gaseous AlMe2I (name: iododimethylaluminium) was studied in PBE0-D3(BJ)//ωB97X-D3(BJ) (remark: not checked against measurements), where its adiabatic electron affinity equals 0.66 eV and its anion vertical detachment energy equals 1.56 eV.
Within r2SCAN-D4//ωB97X-D3(BJ), gaseous TeMe(vinyl) (name: methyl(vinyl)tellurium) (remark: not checked against measurements; the ion is at best metastable) is found to have an adiabatic electron affinity (the anion is in loosely held pieces) of -0.03 eV and an anion vertical detachment energy (the anion is in loosely held pieces) of 2.00 eV.
Within PBE0-D3(BJ)//ωB97X-D3(BJ), gaseous BCl(OH2) (name: aquachloroboron) (remark: not checked against measurements; the ion is at best metastable) is found to have an adiabatic electron affinity of 0.58 eV and an anion vertical detachment energy of 0.88 eV.
Within B2GP-PLYP-D3(BJ)//ωB97X-D3(BJ), gaseous Hf(MeCp)2(OMe) (name: methoxobis(methylcyclopentadienyl)hafnium) (remark: not checked against measurements; more diffuse functions might bind the anion more) is found to have an adiabatic electron affinity of 0.14 eV and an anion vertical detachment energy of 0.27 eV.
Within CCSD(T)//ωB97X-D3(BJ), gaseous TaOI2 (name: diiodooxotantalum) (remark: not checked against measurements; a ground state's spin is unsure) is found to have an adiabatic electron affinity of 1.96 eV.
Within PBE0-D3(BJ)//ωB97X-D3(BJ), gaseous SiHMeCl2 (name: dichloro(methyl)silane) (remark: this method's mean absolute error is over its lab check's limit; the ion is at best metastable) is found to have an adiabatic electron affinity of 0.14 eV.
Within ωB97M-V//ωB97X-D3(BJ), gaseous (CH3)2CN (remark: not checked against measurements) is found to have an adiabatic electron affinity of 0.46 eV.
gaseous SnCl2(StBu) (name: (tert-butanethiolato)dichlorotin) was studied in ωB97M-V//ωB97X-D3(BJ) (remark: not checked against measurements), where its adiabatic electron affinity equals 3.58 eV.
Within ωB97M-V//ωB97X-D3(BJ), gaseous TiCpF2 (name: (cyclopentadienyl)difluorotitanium) (remark: not checked against measurements; a ground state's spin is unsure) is found to have an adiabatic electron affinity of 0.60 eV and an anion vertical detachment energy of 0.96 eV.
gaseous AlH(NEtMe2) (name: (ethyldimethylamine)hydridoaluminium) was studied in B2GP-PLYP-D3(BJ)//ωB97X-D3(BJ) (remark: not checked against measurements; more diffuse functions might bind the anion more; the ion is at best metastable; a dipole-bound anion wouldn't show in this basis), where its adiabatic electron affinity (the anion is in loosely held pieces) equals -0.44 eV.
gaseous HfEt(NMe2) (name: (dimethylamido)(ethyl)hafnium) was studied in r2SCAN-D4//ωB97X-D3(BJ) (remark: not checked against measurements; the spin-orbit correction may lower a closed shell slightly too much; more diffuse functions might bind the anion more), where its adiabatic electron affinity equals 0.30 eV.
gaseous CH2ICH2 was studied in ωB97M-V//ωB97X-D3(BJ) (remark: not checked against measurements), where its adiabatic electron affinity (the anion is in loosely held pieces) equals 3.34 eV.
gaseous RuBr4 (name: ruthenium tetrabromide) was studied in r2SCAN-D4//ωB97X-D3(BJ) (remark: not checked against measurements; a ground state's spin is unsure), where its adiabatic electron affinity equals 3.76 eV and its anion vertical detachment energy equals 4.01 eV.
Within B2GP-PLYP-D3(BJ)//ωB97X-D3(BJ), gaseous Mo(dmae) (name: (2-dimethylaminoethoxo)molybdenum) (remark: not checked against measurements; a ground state's spin is unsure) is found to have an adiabatic electron affinity (the anion is rearranged) of 0.31 eV and an anion vertical detachment energy (the anion is rearranged) of 0.76 eV.
gaseous Si(iPr)3 (name: triisopropylsilicon) was studied in r2SCAN-D4//ωB97X-D3(BJ) (remark: this method's mean absolute error is over its lab check's limit), where its adiabatic electron affinity equals 0.91 eV.
gaseous ZnEt(OtBu) (name: (tert-butoxo)(ethyl)zinc) was studied in PBE0-D3(BJ)//ωB97X-D3(BJ) (remark: not checked against measurements; the ion is at best metastable), where its adiabatic electron affinity equals -0.08 eV and its anion vertical detachment energy equals 0.82 eV.
Within ωB97M-V//ωB97X-D3(BJ), gaseous CuCl(NMe3) (name: chloro(trimethylamine)copper) (remark: not checked against measurements; the ion is at best metastable; a dipole-bound anion wouldn't show in this basis) is found to have an adiabatic electron affinity of -0.45 eV.
Within ωB97M-V//ωB97X-D3(BJ), gaseous Si(nPr)Cl2 (name: dichloro(propyl)silicon) is found to have an adiabatic electron affinity of 2.31 eV.
Within B2GP-PLYP-D3(BJ)//ωB97X-D3(BJ), gaseous Ni(C2Me2)(CO)2 (name: (2-butyne)dicarbonylnickel) (remark: not checked against measurements; more diffuse functions might bind the anion more; the ion is at best metastable) is found to have an adiabatic electron affinity of -0.26 eV and an anion vertical detachment energy of -0.18 eV.
gaseous SiH3CH was studied in ωB97M-V//ωB97X-D3(BJ) (remark: not checked against measurements), where its adiabatic electron affinity equals 1.13 eV.
gaseous InH(NMe3) (name: hydrido(trimethylamine)indium) was studied in PBE0-D3(BJ)//ωB97X-D3(BJ) (remark: not checked against measurements; the ion is at best metastable; a dipole-bound anion wouldn't show in this basis), where its adiabatic electron affinity (the anion is in loosely held pieces) equals 0.00 eV.
Within CCSD(T)//ωB97X-D3(BJ), gaseous HCl (name: hydrogen chloride) (remark: not checked against measurements; the ion is at best metastable) is found to have an adiabatic electron affinity (the anion is in loosely held pieces) of -0.67 eV and an anion vertical detachment energy (the anion is in loosely held pieces) of 1.97 eV.
Within B2GP-PLYP-D3(BJ)//ωB97X-D3(BJ), gaseous SiMe(NC4H8) (name: methyl(pyrrolidino)silicon) (remark: not checked against measurements; more diffuse functions might bind the anion more; the ion is at best metastable) is found to have an adiabatic electron affinity of -0.16 eV and an anion vertical detachment energy of 0.15 eV.
gaseous AlBr2(SMe2) (name: dibromo(dimethyl sulfide)aluminium) was studied in ωB97M-V//ωB97X-D3(BJ) (remark: not checked against measurements), where its adiabatic electron affinity equals 1.97 eV.